Ni2AuSn4 [R-3m] by PBEsol + Boltzmann transport (remark: the same calculation in r2SCAN missed its lab check) => phonon-limited electrical resistivity along a at 373 K 10.8 μΩ cm, electron-phonon resistivity at 373 K along [001] 24.0 μΩ cm, orientationally averaged phonon-limited resistivity at 373 K 13.2 μΩ cm
Ge(100)-2×1 surface saturated with H–Ge–Ge–OH dimers, all oriented the same way within a row, surface O atom (bonded to Ge, and to W of the adsorbate; level with the adsorbate-free surface's top heavy atom) beside the adsorbed product of the step O-H* + WF6 → O-WF5* + HF, 0.78 nm⁻² coverage by HSE06 ΔSCF on r²SCAN+rVV10 geometries (remark: its lab check passed, but had no case like this; the product may have lower forms; less sure, as electrons probably drifted into a level that the hole pulls down) => O 1s binding energy (referenced to the vacuum level of the adsorbate-free surface, calibrated to one measured line) 536.52 eV
2H-MoS2 [P63/mmc], Cl on S's site next to O on S's site, 2H polytype, at the measured lattice, charge 0, Cs symmetry, atom: the defect's O, with 3 Mo as neighbours by r2SCAN meta-GGA => on-site IFC along the stiffest principal axis (rest of the lattice fixed) 14.3 eV/Å², on-site IFC (intermediate axis, other atoms fixed) 13.4 eV/Å², self-force constant along the softest principal axis with the rest of the lattice frozen 13.3 eV/Å²
In interstitial near the amorphous HfO2/amorphous InGaZn4O7 interface, within amorphous HfO2, 0.4 Å off interface 1, attached to 4 O in charge state q = +3, to 3 O in charge state q = +1 by TASK (remark: one site in one model; a metastable level in HSE06; includes a wider rearrangement of the stack; the defect moves or rebonds away from this site; not converged with the cell's size; the same calculation in HSE06 missed its lab check) => +2/+1 CTL referenced to the VBM of amorphous InGaZn4O7 2.18 eV
Ru(0001) with one hcp-bound O atom per four top-layer Ru atoms (2×2 periodicity), O atom (in C12H9Co2O6; bonded to C, and to Ru of the surface; O-C 1.24 Å, O-surface Ru 2.19 Å; one of 2 alike) of reacted dicobalt hexacarbonyl tert-butylacetylene (split into C12H9Co2O6 (on O and Ru) and H (on Ru)), 0.57 nm⁻² coverage by r²SCAN+rVV10 (remark: other products may be lower) => vertical distance above the highest heavy atom of the adsorbate-free surface 0.9 angstrom
atomic sulfur occupying a subsurface interstice of silicon/titanium-terminated Ti5Si3(0001), 2.1 sulfur atoms per nm², in the most stable of the sites lying 2.15 to 4.3 Å under the surface by rev-vdW-DF2 => S z-coordinate relative to the top atoms of the clean slab (positive towards vacuum) -3.81 angstrom, nearest-neighbor S–Ti distance 2.35 angstrom, net Bader charge of S -1.41 e
the reaction SiH3CH3* → SiH2CH3* + H* on Si-terminated tetragonal WSi2(112) precovered with 8.0 Cl per nm², 1.24 nm² cell by optB88-vdW//rev-vdW-DF2 (remark: the same calculation in rev-vdW-DF2 missed its lab check on clean surfaces' barriers; the layer has a lower arrangement that the search missed; the surface itself rearranges; counts from the reactant's rearranged layer; the top may be too high, as its layer is in a higher form than the reactant's; may include a further rebuilding of the surface; it binds differently on the clean surface) => ETS(covered) − ETS(clean), both relative to the gas phase 1.48 eV
C on N's site with added H near the interface of pseudomorphic Al0.25Ga0.75N on GaN(0001), 3.6 Å into the Al0.25Ga0.75N from interface 1, the Ga face, (0001), of GaN against Al0.25Ga0.75N by r2SCAN meta-GGA (remark: one site in one model; not checked against measurements) => binding energy (positive if bound) relative to interstitial H 5.0 Å into the Al0.25Ga0.75N (Fermi level at the VBM of GaN) 0.92 eV, binding energy (positive if bound) relative to interstitial H 5.0 Å into the Al0.25Ga0.75N (Fermi level at mid-gap of GaN) 1.38 eV, binding energy (positive if bound) relative to interstitial H 5.0 Å into the Al0.25Ga0.75N (Fermi level at the CBM of GaN) 1.09 eV
Ru2Al3 [I4/mmm], isolated [100] nanowire with a diameter of 0.92 nm, made, 15 atoms/cell, cell formula Al9Ru6 by r2SCAN meta-GGA => mean change in bond length after relaxation, relative to the as-cut structure -1.0 %, maximum internuclear distance across the wire 8.2 angstrom
interstitial oxygen near the SiO2-on-Si0.75Ge0.25(001) interface, Si0.75Ge0.25 strained to Si, 0.8 Å into the Si0.75Ge0.25 from interface 2, bonded to 2 Si at charge 0, bonded to 2 Si at charge -2, Fermi level at the VBM of Si0.75Ge0.25, against O2 molecules by HISS (remark: one site in one model; its rebonding leaves an atom further out short of a bond; not checked against measurements) => formation energy (q = -1) 0.40 eV, formation energy (q = -2) 1.17 eV
Ga2O3 with an amorphous structure, one triplet O2 molecule, at the minimum-energy site of one simulation cell, centre 2.37 Å from the closest atom of the guest-free glass, closest contact O···O = 2.39 Å by r²SCAN on r²SCAN+rVV10 geometries (remark: not checked against measurements; a learned potential made the glass; the search can miss sites where the gas takes an electron or reacts) => solution energy (relative to the free gas, negative if bound) 0.89 eV
near-interfacial Cu_i defect in a SiO2/Si3N4 stack, 0.5 Å into the amorphous SiO2 from interface 2, bonded to 2 N + 2 O at charge +2, bonded to 1 N + 1 O + 2 Si at charge -1 by TASK (remark: one site in one model; not converged with the cell's size; its depth differs with its charge; the same calculation in HSE06 missed its lab check) => effective U for charge state 0 0.37 eV
hydroxylated monoclinic ZrO2(001), with 7.5 bridging OH per nm², band of the O-H stretch of hydrogen-bonded OH bonded to two Zr (4 modes per cell), 1.1 nm² cell by r²SCAN+rVV10 (remark: such values missed their lab check in r2SCAN+rVV10; rough for a hydrogen-bonded group) => Morse estimate of the anharmonic vibrational wave number 3323 1/cm
bixbyite In2O3, O-site N, q = -1, defect density 1×10²⁰ cm⁻³, without phonon-carrier scattering by HSE06 (partly with r²SCAN force constants) + T-matrix and Boltzmann transport (remark: the same calculation in r2SCAN missed its lab check on dopants that give free carriers; the defect's scattering is probably a little low) => mean phonon-defect scattering rate at 0.5 THz (force-constant perturbation only) 0.0034 ns⁻¹, mean phonon-defect scattering rate at 1 THz (force-constant perturbation only) 0.053 ns⁻¹, mean phonon-defect scattering rate at 1.5 THz (force-constant perturbation only) 0.28 ns⁻¹, mean phonon-defect scattering rate at 2 THz (force-constant perturbation only) 0.99 ns⁻¹, mean phonon-defect scattering rate at 3 THz (force-constant perturbation only) 6.5 ns⁻¹, mean phonon-defect scattering rate at 4 THz (force-constant perturbation only) 13 ns⁻¹
perovskite CaTiO3:Ga,Ta (1 Ga_Ti + 1 Ta_Ti per 8 f.u.), minimum-energy configuration among those examined, symmetry P1, at zero applied stress by r²SCAN+rVV10 (remark: not checked against measurements) => Ti-site ECoN 5.9, maximum titanium offset with respect to its site in the ideal structure 0.08 angstrom, avg. bond distance for Ta 1.971 angstrom, minimum bond length around Ta 1.956 angstrom, Ta-site ECoN 6, maximum tantalum offset with respect to its site in the ideal structure 0.01 angstrom
clean GaAs(110) surface, surface Ga atom (bonded to 3 As, and to C of the adsorbate; 0.2 Å below the adsorbate-free surface's top heavy atom) beside intact adsorbed AlEt3, 0.74 nm⁻² coverage by r²SCAN ΔSCF on r²SCAN+rVV10 geometries (remark: its lab check passed, but had no case like this; partly dissociated, with a bond stretched by over 18%) => Ga 2p3/2 core-level shift with respect to the substrate line -0.42 eV, initial-state part of BE(Ga 2p3/2) − BE(substrate Ga 2p3/2) -0.64 eV, final-state term of ΔEB(Ga 2p3/2) relative to the substrate peak 0.22 eV
the reaction AlH2Cl* → AlH2* + Cl* on Al-terminated Ni2Al3(10-11) by optB88-vdW//rev-vdW-DF2 (remark: this method puts whole depositions too far uphill) => reaction energy with each species adsorbed separately -0.06 eV
MoO2Br adsorbed on Si-terminated Mo3Si(110) precovered with 11.8 O per nm², 1.35 nm² cell by r²SCAN+rVV10//rev-vdW-DF2 (remark: the same calculation in rev-vdW-DF2 missed its lab check on clean surfaces; the surface itself rearranges; the layer rearranges into a higher form than its reference, and a lower one may exist; the layer has a lower arrangement that the search missed) => adsorption energy (negative values indicate binding) -4.47 eV
MoC [P-6m2], Hf migration by the vacancy mechanism, on Mo's site, paired with a vacancy of Mo by r2SCAN meta-GGA (remark: not checked against measurements; activation energies built on it missed their lab check) => migration barrier within the (001) plane 3.02 eV, Em (3D), upper bound 3.17 eV, maximum saddle-point energy of the dopant-moving jumps, with the lowest dopant–vacancy pair as zero 1.73 eV
a-In–Ga–Zn–O with cation ratio In:Ga:Zn = 1:1:2, Ga atom (neighbours O at 1.77, 1.82 and 1.92 Å; nearest metal In at 2.65 Å; 3.15 Å from the defect) with the most spin in its sphere at an O vacancy holding one H (charge 0; as H on metal; the missing O was bonded to 1 In and 2 Zn; nearest metals Zn at 1.7 Å, Zn at 2.0 Å, In at 2.3 Å, Zn at 3.0 Å and Zn at 3.1 Å) by LAK on r²SCAN geometries (remark: a learned potential made the glass; this form is never the stable one in HSE06) => s-orbital spin population in the atom's PAW sphere 0.070 electrons, α minus β p-electron population in the atom's PAW sphere 0.106 electrons, net spin of d character in the atom's projector augmented-wave sphere 0.014 electrons
TiF4* → TiF3* + F* on Al3Ti(110), Al-terminated, 5.7 C2H5 nm⁻² precoverage, slab area 1.4 × 10⁻¹⁴ cm² per cell by RPBE//rev-vdW-DF2 (remark: the barrier may be too high, as the path starts above the reactants' lowest state; the saddle has no imaginary mode on a rigid slab; the layer rearranges into a higher form than its reference, and a lower one may exist) => ETS(covered) − ETS(clean), both relative to the gas phase 2.46 eV
amorphous Nb2O5, one triplet O2 molecule, at one cell's bottleneck, centred 1.9 Å from the nearest atom of the undisturbed glass, closest contact O to O 2.32 Å, at the transition state by r²SCAN+rVV10 (remark: a learned potential made the glass; the search can miss sites where the gas takes an electron or reacts; what the saddle joins is unconfirmed; the top is approximate, as no saddle converged) => highest harmonic normal-mode frequency of the gas species with the glass network fixed 1510 1/cm, rigid-host harmonic frequency ω of guest mode 2 (in descending order of frequency) 340 1/cm, 3rd highest harmonic frequency of the guest (host atoms fixed) 310 1/cm, harmonic vibrational frequency of the guest's 4th highest mode with the glass atoms frozen 240 1/cm, harmonic vibrational frequency of the guest's 5th highest mode with the glass atoms frozen 230 1/cm
MgZnO2 [Pmc21], Mo on Zn's site, an ordered alloy by r²SCAN with HSE06 band edges (remark: an unsure finite-size correction) => ZPL position for electron capture by a center of charge +3 2.52 eV, reorganization energy for electron capture by the q = +3 defect 1.04 eV, average phonon energy for electron capture in charge state +3 81 meV, classical activation energy for non-radiative electron capture by a centre of charge +3 0.53 eV, emission bandwidth at 300 K for electron capture by a center of charge +3 0.71 eV
reactant complex of the gas-phase insertion Al(CH3CH(CH3)O)(CH3)2 + GeH2 → Al(CH3CH(CH3)O)(GeH2CH3)(CH3), multiplicity = 1 by ωB97M-V//ωB97X-D3(BJ) (remark: not checked against measurements) => relative enthalpy at 298 K (vs. separated reactants) -144.8 kJ mol⁻¹
bare monoclinic HfO2(-111), reaction TiCl4 → TiCl3* + Cl* (dissociative adsorption), 1.31 nm² cell by transition-state theory on HSE06-D3(BJ)//r²SCAN+rVV10 (remark: r2SCAN+rVV10 missed its lab check on barriers) => log10 k for the surface reaction of the adsorbed reactant (k in s⁻¹, 100 °C) 7.7, log10 k for the surface reaction of the adsorbed reactant (k in s⁻¹, 200 °C) 8.7, log10 k for the surface reaction of the adsorbed reactant (k in s⁻¹, 300 °C) 9.3, log10 k for the surface reaction of the adsorbed reactant (k in s⁻¹, 400 °C) 9.7
a-SiOCN containing 11 at.% H (Si40O40N18C10H14 cell), reaction Si-C + H2S → Si-SH + H-C of one molecule with one Si-C bond, one 1.88 Å bond chosen as representative, whose attacked Si has 2 O, 1 N and 1 C neighbours and whose leaving C has 4 Si neighbours at 105°, 111° and 122° to the bond by rev-vdW-DF2 on r²SCAN+rVV10 geometries (remark: barely checked against measurements; the glass is a bond-switching model; probably about 0.2 eV too low, to judge by coupled cluster on molecules) => transition-state energy relative to the gas-phase molecule and pristine glass 2.42 eV, activation energy Ea from the lowest-energy pre-reaction state at the bond 2.79 eV
amorphous indium-gallium oxide (3:1 In:Ga), In atom (bonded to 6 O; 3.62 Å from the defect) at interstitial H (charge -1; as H on metal; nearest metals In at 1.8 Å, Ga at 2.1 Å, In at 2.7 Å, In at 2.9 Å and In at 3.3 Å) by r2SCAN meta-GGA (remark: not checked against measurements; a learned potential made the glass; usually not the lowest form at this charge; without the cell's charged background, about 0.2 eV higher per unit of positive charge; with the core hole its sign may differ) => initial-state contribution to the In 1s binding energy shift from the average over In atoms in the defect-free film 0.04 eV, In 1s binding energy shift in the initial-state approximation, relative to the same atom without the defect -0.02 eV
one argon atom introduced into the amorphous MoN structure, averaged over cells, excluding ZPE by PBEsol on rescaled r²SCAN geometries (remark: not checked against measurements; the glass itself settled at a site, which makes this unsure; a saddle's energy may be too low, if the glass itself settled; a most stable site has a host atom moved to another place, and a lower one may have been missed; leaves out a cell with no converged saddle; for H in metallic glasses such barriers are mostly above the measured ones; a learned potential made the glass) => Ea,diff 4.87 eV
amorphous indium-gallium oxide (2:1 In:Ga), In atom (bonded to 6 O at 2.11 to 2.36 Å), defect-free quenched configuration #4 by LAK on r²SCAN geometries (remark: such values missed their lab check, which had only other elements; a learned potential made the glass) => nuclear quadrupole interaction constant C_Q(¹¹⁵In) -103 MHz
Pb2ZrTiO6 [R3m], Zr-site Fe, dopant-favourable growth limit, (Δμ_Fe, Δμ_Zr) = (-2.59, -9.04) eV with respect to the elements by r²SCAN with HSE06 band edges (remark: not checked against measurements) => formation energy in the +1 charge state with the Fermi level at the valence band maximum -0.34 eV, formation energy in the 0 charge state with the Fermi level at the valence band maximum 0.67 eV, formation energy in the -1 charge state with the Fermi level at the valence band maximum 1.60 eV, formation energy in the -2 charge state with the Fermi level at the valence band maximum 4.27 eV, energy of defect formation with the Fermi level at the gap centre -0.34 eV
amorphous InGaZnO4 with 6.9 × 10¹⁴ OH groups/cm², reaction O-InEt2* + H2O → O-InEt(OH)* + C2H6 (co-reactant's ligand exchange; following O-H* + InEt3 → O-InEt2* + C2H6; the grafted In is bonded to two O of the surface), simulation box cross-sectional area: 1.16 nm2 by r²SCAN+rVV10 (remark: this method missed its lab check on barriers; one patch of a glass that a learned potential made; other bonds change too; the barrier may be largely the molecule's release from another site) => intrinsic activation energy (adsorbed state to transition state) 1.30 eV, transition-state energy relative to the separated reactants 0.36 eV, reverse activation energy relative to the adsorbed products 1.41 eV
α-Al2O3, Al-site Ag, charge -1, spin 1/2, about C1 symmetry, nucleus: O with 3 Al at 1.80 to 1.92 Å and 1 Ag at 2.27 Å, 2.27 Å from the atom with the most spin by PBEsol on HSE06 geometries => isotropic ¹⁷O hyperfine constant A_iso -13.5 MHz, ¹⁷O anisotropic HFCC A_aniso (A∥ = A_iso + 2A_aniso) -9.88 MHz, CQ(¹⁷O) 2.00 MHz, site spin magnetisation (Voronoi-cell integration) 0.057 electrons